- trigonal K2Fr4ICl5 (No. 164): TPSS (remark: doubtful: it includes the strain energy of another functional's geometry) mixing energy relative to Fr2KI3 and Fr2KCl3 in the P-3m1 structure 2.888 meV per atom